First-principles data

At the r²SCAN level, a single F atom inserted into amorphous MoN (averaged over cells) (remark: not checked against measurements; a learned potential made the glass) shows a zero-point correction to the activation energy of permeation (from F2 gas) of 0.02 eV.

According to r²SCAN, a single F atom inserted into amorphous Ta₄N₅ (averaged over cells) (remark: not checked against measurements; an unconverged hop may be higher; a learned potential made the glass) has a zero-point correction to the activation energy of permeation (from F2 gas) of 0.02 eV.

According to r²SCAN, a single H atom inserted into amorphous Ni₅₀Zr₅₀ (averaged over cells) (remark: this method missed its lab check on diffusion barriers; a learned potential made the glass) has a zero-point correction to the activation energy of permeation (from H2 gas) of 0.03 eV.

According to r²SCAN, a single N atom inserted into amorphous TiSi (averaged over cells) (remark: not checked against measurements; a learned potential made the glass) has a zero-point correction to the activation energy of permeation (from N2 gas) of -0.01 eV.

According to r²SCAN, an extra F atom in amorphous TaN (mean over cells) (remark: not checked against measurements; an unconverged hop may be higher; leaves out a cell with no converged saddle; a learned potential made the glass) has a zero-point correction to the activation energy of permeation (from F2 gas) of 0.03 eV and a zero-point correction to the activation energy of diffusion of 0.00 eV.

At the r²SCAN level, a single O atom inserted into amorphous Ru₇₂B₂₈ (averaged over cells) (remark: not checked against measurements; leaves out a cell with no converged saddle; a learned potential made the glass) shows a zero-point correction to the activation energy of permeation (from triplet O2 gas) of 0.02 eV and a zero-point correction to the activation energy of diffusion of -0.02 eV.

At the r²SCAN level, a single O atom inserted into amorphous Ti₄₂Si₈N₅₀ (averaged over cells) (remark: not checked against measurements; a saddle's energy may be too low, if the glass itself settled; a learned potential made the glass) shows a zero-point correction to the activation energy of permeation (from triplet O2 gas) of 0.01 eV and a zero-point correction to the activation energy of diffusion of -0.03 eV.